Computed values

elementary step Al(CH3)3Cl* + * → Al(CH3)2Cl* + CH3* on Rh(211) by harmonic transition-state theory on rev-vdW-DF2 (remark: this method missed its lab check on barriers; a pose with a barely broken bond is lower) => log10 k_f(200 °C) in s⁻¹ 12.4, log10 k_f(300 °C) in s⁻¹ 12.6, log10 k_f(400 °C) in s⁻¹ 12.7
AlH(CH3)2F(ads) → Al(CH3)2F(ads) + H(ads) on IrAl(110) with mixed Al/Ir termination by harmonic transition-state theory on RPBE//rev-vdW-DF2 (remark: a bond is so stretched that an adsorbate may be little more than its pieces) => log10 k_f(200 °C) in s⁻¹ 12.4, log10 k_f(300 °C) in s⁻¹ 12.6, log10 k_f(400 °C) in s⁻¹ 12.7
surface reaction RuCl2(CO)3* + AlH2* ⟶ RuCl(CO)3* + AlH2Cl* on the Al-terminated RuAl(100) slab by harmonic transition-state theory on r²SCAN+rVV10//rev-vdW-DF2 (remark: the same calculation in rev-vdW-DF2 missed its lab check on barriers; only an estimate, as no saddle converged) => common logarithm of the rate constant of the forward reaction in s⁻¹ per site, at 200 °C and unit coverages 5.7, common logarithm of the rate constant of the forward reaction in s⁻¹ per site, at 300 °C and unit coverages 7.0, common logarithm of the rate constant of the forward reaction in s⁻¹ per site, at 400 °C and unit coverages 7.9, log10 of the reverse rate constant in s⁻¹ at 300 °C, per site at unit coverages -2.6
elementary step CH2NH* + * → CH2* + NH* on Ni(111) by harmonic transition-state theory on rev-vdW-DF2 (remark: this method missed its lab check on barriers) => log10 k_f(200 °C) in s⁻¹ 5.4, log10 k_f(300 °C) in s⁻¹ 6.8, log10 k_f(400 °C) in s⁻¹ 7.7, log10 of the reverse rate constant in s⁻¹ at 300 °C, per site at unit coverages 1.7, log₁₀ of the surface reaction probability per collision from the gas phase at 300 °C -0.1
decomposition of CH2NH2* into CHNH2* and H* over the Mo/Si-terminated (110) facet of MoSi2 in its tetragonal phase by harmonic transition-state theory on optB88-vdW//rev-vdW-DF2 (remark: the same calculation in rev-vdW-DF2 missed its lab check on barriers) => log10 k_f(200 °C) in s⁻¹ 4.0, log10 k_f(300 °C) in s⁻¹ 5.4, log10 k_f(400 °C) in s⁻¹ 6.5, log10 of the reverse rate constant in s⁻¹ at 300 °C, per site at unit coverages 6.3
dissociation of TaNBr3* into TaNBr2* and Br* on N-terminated ε-TaN(10-11) by harmonic transition-state theory on RPBE//rev-vdW-DF2 (remark: no saddle was found on the path) => log10 k_f(200 °C) in s⁻¹ 13.0, log10 k_f(300 °C) in s⁻¹ 13.1, log10 k_f(400 °C) in s⁻¹ 13.1, log10 of the reverse rate constant in s⁻¹ at 300 °C, per site at unit coverages 7.3
cleavage of SiH2CH3* into CH3* and SiH2* on IrSi(011) terminated by Si (axis convention b < a < c) by harmonic transition-state theory on RPBE//rev-vdW-DF2 => log10 k_f(200 °C) in s⁻¹ 3.1, log10 k_f(300 °C) in s⁻¹ 4.8, log10 k_f(400 °C) in s⁻¹ 5.9, log10 of the reverse rate constant in s⁻¹ at 300 °C, per site at unit coverages 2.4
the reaction Ru(cyclo[C(CHCH3)CHCHCHCH])* → Ru* + cyclo[C(CHCH3)CHCHCHCH]* on Ru/Si-terminated CsCl-type RuSi(110) by harmonic transition-state theory on optB88-vdW//rev-vdW-DF2 (remark: the same calculation in rev-vdW-DF2 missed its lab check on barriers) => log10 k_f(200 °C) in s⁻¹ -6.9, log10 k_f(300 °C) in s⁻¹ -3.4, log10 k_f(400 °C) in s⁻¹ -0.9, log10 of the reverse rate constant in s⁻¹ at 300 °C, per site at unit coverages 7.8
reaction Ru(EtCp)* + O* → Ru(cyclo[C(CHCH3)CHCHCHCH])* + OH* on Ru(0001) by harmonic transition-state theory on optB88-vdW//rev-vdW-DF2 (remark: the same calculation in rev-vdW-DF2 missed its lab check on barriers; the barrier may be too low, as DFT didn't follow the whole path) => common logarithm of the rate constant of the forward reaction in s⁻¹ per site, at 200 °C and unit coverages -2.0, common logarithm of the rate constant of the forward reaction in s⁻¹ per site, at 300 °C and unit coverages 0.6, common logarithm of the rate constant of the forward reaction in s⁻¹ per site, at 400 °C and unit coverages 2.4, log10 of the reverse rate constant in s⁻¹ at 300 °C, per site at unit coverages 7.5
the reaction CH3CH2CH2* → CH3CH2CH* + H* on Ni/Si-terminated NiSi(010) (axes b < a < c) by harmonic transition-state theory on r²SCAN+rVV10//rev-vdW-DF2 (remark: the same calculation in rev-vdW-DF2 missed its lab check on barriers) => log10 k_f(200 °C) in s⁻¹ 0.2, log10 k_f(300 °C) in s⁻¹ 2.5, log10 k_f(400 °C) in s⁻¹ 4.1, log10 of the reverse rate constant in s⁻¹ at 300 °C, per site at unit coverages 0.2
surface reaction AlBrCl3* → AlCl3* + Br* on the Al-terminated γ-TiAl(110) surface by harmonic transition-state theory on RPBE//rev-vdW-DF2 => log10 k_f(200 °C) in s⁻¹ 5.2, log10 k_f(300 °C) in s⁻¹ 6.5, log10 k_f(400 °C) in s⁻¹ 7.4, log10 of the reverse rate constant in s⁻¹ at 300 °C, per site at unit coverages 2.1
reaction Cu(C2H5)* → Cu* + C2H5* on Al-terminated θ-CuAl2(001) by harmonic transition-state theory on RPBE//rev-vdW-DF2 => log10 k_f(200 °C) in s⁻¹ 7.6, log10 k_f(300 °C) in s⁻¹ 8.4, log10 k_f(400 °C) in s⁻¹ 8.9